Within PBEsol ΔSCF on r²SCAN geometries, Sn on Al's site in wurtzite AlN (space group P63mc) (charge -1, atom: Sn with 4 N at 2.16 to 2.68 Å, part of the defect) (remark: such values missed their lab check, which had only other elements) is found to have a Sn 3d core-level shift with respect to Sn_Al in the +1 charge state of -2.30 eV.
Within HSE06 ΔSCF on r²SCAN geometries, a bismuth-for-tin substitution (Bi_Sn) in rutile tin dioxide (charge -1, atom: Sn with 6 O at 2.01 to 2.09 Å, 3.3 Å from the defect) (remark: such values missed their lab check, which had only other elements) is found to have a Sn 3d XPS chemical shift relative to the defect-free host of -0.59 eV.
A complex of a native oxygen interstitial and a tin-for-gallium substitution (Oᵢ–Sn_Ga) in monoclinic gallium(III) oxide (charge -1, on the O site with 3 Ga at 1.84 to 1.94 Å and the Ga site with 6 O at 1.94 to 2.07 Å, atom: Sn with 7 O at 2.06 to 2.21 Å, part of the defect) was studied in PBEsol ΔSCF on r²SCAN geometries (remark: such values missed their lab check, which had only other elements), where its Sn 3d core-level shift with respect to Sn_Ga in the +1 charge state equals -0.95 eV.
A Sn atom (bonded to 6 O at 2.05 to 2.08 Å; 6.5 Å into the rutile SnO2 from the interface) in a stack of amorphous SiO2 on rutile SnO2(101) was studied in PBEsol ΔSCF on HSE06 geometries (remark: atoms' shifts narrowly missed their lab check; one small model of the interface), where its core-level Sn 3d binding-energy shift (relative to the mean line inside the rutile SnO2) equals 0.00 eV, its initial-state part of the Sn 3d shift (relative to the mean line inside the rutile SnO2) equals 0.01 eV and its final-state (screening) part of the Sn 3d shift (relative to the mean line inside the rutile SnO2) equals -0.01 eV.
Within r²SCAN ΔSCF, the tin–vacancy pair (Vac_C–Sn_C) in carbon (space group Fd-3m, no. 227) (charge -2, atom: Sn with 14 C at 2.08 to 2.70 Å, part of the defect) (remark: such values missed their lab check, which had only other elements) is found to have a Sn 3d core-level shift with respect to Sn_C in the 0 charge state of -2.65 eV, an initial-state Sn 3d binding-energy shift with respect to the Sn_C defect with charge 0 of -2.81 eV and a final-state screening term in ΔE_B(Sn 3d) relative to Sn_C(q = 0) of 0.16 eV.
Within HSE06 ΔSCF on r²SCAN geometries, a complex of an interstitial nitrogen atom and a tin-for-hafnium substitution (Nᵢ–Sn_Hf) in m-hafnia (charge -1, on the O site with 3 Hf at 2.04 to 2.14 Å, atom: Sn with 1 N at 2.06 Å and 6 O at 2.07 to 2.29 Å, part of the defect) (remark: such values missed their lab check, which had only other elements) is found to have a Sn 3d core-level shift with respect to Sn_Hf in the 0 charge state of -0.39 eV.
Within HSE06 ΔSCF on r²SCAN geometries, Sn on Ga's site next to interstitial F in wurtzite GaN (space group P63mc) (charge 0, atom: Sn with 1 F at 2.04 Å and 4 N at 2.06 to 2.10 Å, part of the defect) (remark: such values missed their lab check, which had only other elements) is found to have a Sn 3d core-level shift with respect to Sn_Ga in the +1 charge state of -0.62 eV.
A complex of a substitutional tin impurity and a substitutional silicon impurity (Sn_Ge–Si_Ge) in diamond-cubic germanium (at the measured lattice, charge 0, atom: Sn with 1 Si at 2.55 Å and 3 Ge at 2.58 Å, part of the defect) was studied in HSE06 ΔSCF on r²SCAN geometries (remark: such values missed their lab check, which had only other elements; one k-point can split like atoms by about 0.3 eV), where its Sn 3d core-level shift with respect to Sn_Ge in the 0 charge state equals 0.00 eV.
A complex of a tin-for-zinc substitution and a nitrogen-for-oxygen substitution (Sn_Zn–N_O) in wurtzite zinc oxide (space group P6₃mc, no. 186) (charge +1, atom: Sn with 1 N at 1.97 Å and 3 O at 2.00 to 2.02 Å, part of the defect) was studied in HSE06 ΔSCF on r²SCAN geometries (remark: such values missed their lab check, which had only other elements), where its Sn 3d core-level shift with respect to Sn_Zn in the +2 charge state equals -1.16 eV.
A complex of a native oxygen interstitial and a tin-for-gallium substitution (Oᵢ–Sn_Ga) in IGZO (space group P2/m, no. 10) (Ga and Zn ordered in rows, charge -1, atom: Sn with 6 O at 1.93 to 2.17 Å, part of the defect) was studied in HSE06 ΔSCF on r²SCAN geometries (remark: such values missed their lab check, which had only other elements), where its Sn 3d core-level shift with respect to Sn_Ga in the +1 charge state equals -1.72 eV.
Within PBEsol ΔSCF on r²SCAN geometries, a complex of an interstitial hydrogen atom and a tin-for-silicon substitution (Hᵢ–Sn_Si) in α-quartz silica (charge -1, atom: Sn with 3 O at 2.04 to 2.08 Å, part of the defect) (remark: such values missed their lab check, which had only other elements) is found to have a Sn 3d core-level shift with respect to Sn_Si in the 0 charge state of -2.87 eV.
Within PBEsol ΔSCF on HSE06+D3(BJ) geometries, a Sn atom (bonded to 4 O at 2.13 to 2.23 Å and 1 Al at 2.96 Å; 1.9 Å into the SnO from the interface) in a stack of non-crystalline Al₂O₃ on (001)-oriented SnO (remark: atoms' shifts narrowly missed their lab check; one small model of the interface) is found to have a Sn 3d binding energy shift relative to the average inside the SnO layer of -0.02 eV, an initial-state Sn 3d CLS (vs. SnO interior average) of -0.20 eV and a final-state contribution to the Sn 3d core-level shift relative to the mean line inside the SnO of 0.18 eV.